W(110)/monoclinic HfO2(010)/W(110) heterostructure with 5.6 added O atoms per nm² and La replacing one Hf atom, 10.6 Å from the electrode's outer plane at interface 2, in the monoclinic HfO2, at a site bonded to 7 O, 9.4×10¹³ per cm² | LAK (remark: one site in one model) | defect charge state q at the Fermi level of the electrode: -1 e | number of electrons donated to the metal gate by the defect, Bader partitioning: -0.47 | QTAIM atomic charge of La: 2.17 e
interstitial H in a stack of amorphous HfO2 between TiN(111) electrodes with 5.2 more O per nm², 8.9 Å from the electrode's outer plane at interface 1, in the amorphous HfO2, 8.6×10¹³ per cm² | hybrid DFT (HSE06) (remark: one site in one model; the defect moves or rebonds away from this site; includes a false magnetism of the electrode) | defect charge state q at the Fermi level of the electrode: 0.00 e | number of electrons donated to the metal gate by the defect, Bader partitioning: 0.01 | closest-neighbor bond length of the H atom, to Hf: 1.95 angstrom | QTAIM atomic charge of H: -0.59 e
La_Zr in a stack of (010)-oriented m-ZrO2 between (001)-oriented TiN electrodes with an O excess of 5.5 nm⁻², 10.8 Å from the electrode's outer plane at interface 1, in the monoclinic ZrO2, at a site bonded to 7 O, 9.2×10¹³ per cm² | DFT (r2SCAN) (remark: one site in one model) | defect charge state q at the Fermi level of the electrode: -1 e | number of electrons donated to the metal gate by the defect, Bader partitioning: -0.32 | QTAIM atomic charge of La: 2.14 e | closest-neighbor bond length of the La atom, to O: 2.25 angstrom
V_O in Mo(110)/a-Al2O3/Mo(110), 5.7 Å from the electrode's outer plane at interface 2, in the amorphous Al2O3, at a site bonded to 2 Al, 8.9×10¹³ per cm² | LAK (remark: one site in one model) | defect charge state q at the Fermi level of the electrode: 0.00 e